bare (100) face of TiN, C atom (in C3H9Si; bonded to 3 H and Si; one of 3 alike) of the adsorbed product of the step SiMe3(NHSiMe3) → SiMe3* + NHSiMe3*, surface coverage 0.86 nm⁻²
functional: r2SCAN on r2SCAN+rVV10 geometries
remark: the program warned about the relaxation's electronic state; the product may have lower forms; the hole is probably overscreened in this small cell
net Bader charge of the core-ionized carbon atom, core-hole charge included: -1.46 e
core-hole-induced increase in the adsorbate's Bader electron count (overestimates CT): 0.51

reactant complex of the gas-phase abstraction Co(EtCp)2 + H → Co(cyclo[C(CHCH3)CHCHCHCH])(EtCp) + H2, triplet electronic state
functional: PBE0-D3(BJ)//ωB97X-D3(BJ)
remark: not checked against measurements
ΔH(298 K) relative to separated reactants: -97.0 kJ mol⁻¹

nickel (Fm-3m, no. 225), interstitial P diffusion, ferromagnetic, PH3 and H2 partial pressures of 1 bar each, assuming a dilute solution and no compound formation
functional: PBEsol + harmonic transition-state theory on rescaled RPBE geometries and vibrations
remark: not checked against measurements
log10 P (permeability in atoms/m/s, T = 100 °C): -5.6
log10 P (permeability in atoms/m/s, T = 400 °C): 7.5
log10 P (permeability in atoms/m/s, T = 800 °C): 13.7

Mn interface diffusion at the Cu(111) ∥ α-Al2O3(0001) CSL interface (O-terminated), periodic interface cell with 13:4 surface cells, 13.9° between the lattices, Al2O3 strain -4.2% × -4.2%
functional: r2SCAN
remark: this method missed its lab check; an idealized interface; metastable, as the host can rebuild around the defect
activation energy Q for diffusion parallel to [-101], incl. any defect formation: 1.36 eV
activation energy Q for diffusion parallel to [1-21], incl. any defect formation: 1.36 eV
change in diffusion activation energy from bulk to boundary (direction of lowest activation energy): -0.52 eV
activation energy of the triple product sδD_gb minus that of bulk diffusion (easiest direction): -2.89 eV

polar Pca2₁ phase of HfO2 with 3.12 cat.% Sr and 6.25 cat.% Ta, σ = 0, Hf29Ta2SrO64 SQS (one configuration), lowest path found for P reversal of 32 f.u., no constraint on the path
functional: HSE06 on r2SCAN+rVV10 geometries
theoretical bandgap (at the transition state): 5.3 eV

monoclinic hafnium oxide (P2_1/c, no. 14), point defect Br_O, charge 0, spin 1/2, on the O site with 3 Hf at a mean 2.08 Å, about C1 symmetry, nucleus: O with 4 Hf at 2.08 to 2.29 Å, 2.08 Å from the atom with the most spin
functional: r2SCAN on HSE06 geometries
¹⁷O quadrupolar coupling constant CQ: -0.44 MHz
net unpaired spin inside the atomic Voronoi polyhedron: 0.076 electrons

aluminum nitride, (Zn_Al–Zn_Al) defect complex, charge +1, spin 3/2, about Cs symmetry, nucleus: Zn with 4 N at 1.93 to 2.17 Å, part of the defect, 2.17 Å from the atom with the most spin, mean of 2 alike
functional: r2SCAN on HSE06 geometries
remark: the isotropic part lacks core polarization
isotropic part of the zinc-67 hyperfine coupling: -29.6 MHz
⁶⁷Zn anisotropic hyperfine constant b (A∥ = a + 2b): -1.79 MHz

polar o-phase (Pca21) Hf0.5Zr0.5O2 (101) film with 8 layers of metal ions and vacuum on both sides, c as the polar axis, Hf layers alternating with Zr layers, each surface carrying 1 adsorbed HCl per 37 Å²
functional: r2SCAN+rVV10
remark: not checked against measurements; includes the effect of the field from its faces' net charge; it may have no barrier to the lower form; only metastable
surface excess energy per unit area relative to the parent crystal and gaseous HCl at 0 K, averaged over both sides: 0.972 J/m2
relative energy (references: bulk monoclinic P21/c and free HCl, 0 K): 317.7 meV per cation
E_rel with respect to the lowest minimum located for this film: 37 meV per cation

interstitial C near the interface of HfO2/SiO2 on Si(001) (model 2), 0.1 Å into the amorphous SiO2 from interface 3, the second interface of SiO2 with HfO2, bonded to 2 O + 1 Si at charge +2, bonded to 1 Hf + 1 O + 1 Si at charge -1
functional: r2SCAN
remark: one site in one model; shallow levels aren't counted; includes a wider rearrangement of the stack
ground-state charge state in the p-type limit (EF at the Si VBM): 2 e
stable charge state at the Si CBM: 0.00 e

amorphous indium-zinc oxide (1:2 In:Zn), O atom (neighbours Zn at 1.99 Å (which has 4 O), Zn at 2.07 Å (4 O), In at 2.10 Å (5 O), In at 2.11 Å (5 O)), defect-free quenched configuration #6, spectral broadening 1 eV, measured ZnO peak used as the energy calibration standard
functional: r2SCAN with a full core hole
remark: not checked against measurements; a learned potential made the glass
O K-edge XAS peak cross-section (1st of 3 peaks): 0.91 Mb
peak absorption cross section at the oxygen K edge (2nd peak out of 3): 0.74 Mb
σ_abs at the 3rd of 3 O K-edge peaks: 0.79 Mb

clean W(110) single-crystal surface, ordered monolayer of the phosphonic acid C18H39O3P (R-PO(OH)2 → RPO3H* + ½ H2, R = octadecyl)
functional: BEEF-vdW on rev-vdW-DF2 geometries
remark: not checked against measurements; a small difference, which magnifies errors
ΔE per added molecule (3.54 → 4.04 molecules/nm², ΔE < 0 favorable): -2.7 eV
ΔE per added molecule (4.04 → 4.72 molecules/nm², ΔE < 0 favorable): -3.9 eV

hydroxylated wz-ZnO(10-10) surface bearing 3.0 terminal and 3.0 bridging OH plus 3.0 H2O per nm², reaction O-H* + Sn(NMe2)4 → O-Sn(NMe2)3* + HNMe2 (first ligand exchange), 1.34 nm² surface cell
functional: rev-vdW-DF2//r2SCAN+rVV10
remark: not checked against measurements
E_ads of the unreacted molecule (negative = bound): -1.02 eV
ΔE_rxn from the separated reactants to the separated products: -0.82 eV
reaction energy at the most stable site found, from separated reactants to separated products: -0.98 eV
product-complex energy relative to the separated reactants (products adsorbed, not yet desorbed): -1.13 eV
desorption energy E_des (gaseous product): 0.31 eV

Ge_i in amorphous In2O3, q = +4 e, Fermi level in mid-gap, arithmetic mean over the global-minimum sites of the cells
functional: HSE06 on r2SCAN geometries
remark: not checked against measurements; a learned potential made the glass
solution energy (atomic Ge reference): -9.44 eV

hydroxylated MgO(111) with 13.1 μ-OH per nm², etch step *Mg + *OH + HF(g) → *Mg-F + H2O(g) (HF turning OH into H2O), 0.91 nm² surface cell
functional: rev-vdW-DF2//r2SCAN+rVV10
remark: not checked against measurements
adsorption energy ΔE_ads of the unreacted species (more negative = more strongly bound): -0.85 eV
ΔE (separated reactants → separated products): -0.92 eV
adsorbed product complex energy with respect to the isolated reactants: -1.49 eV
desorption energy E_des of the volatile product: 0.57 eV

TiSi2O6 in non-crystalline form, one NO molecule, site of lowest insertion energy in one supercell, nearest atom of the unperturbed glass 2.93 Å from its center, tightest contact N–Ti 2.46 Å
functional: r2SCAN on r2SCAN+rVV10 geometries
remark: not checked against measurements; a learned potential made the glass; the search can miss sites where the gas takes an electron or reacts
incorporation energy relative to the isolated gas species (negative if bound): -0.34 eV

3C-SiC (F-43m), Mg on Si's site, 3C polytype, charge -1, spin 1/2, about C3v symmetry, nucleus: C with 3 Si at 1.86 Å and 1 Mg at 2.20 Å, with the most spin
functional: PBEsol on HSE06 geometries
A_iso(¹³C): 31.5 MHz
¹³C anisotropic hyperfine parameter b (A∥ = a + 2b): 39.2 MHz
net unpaired spin inside the atomic Voronoi polyhedron: 0.417 electrons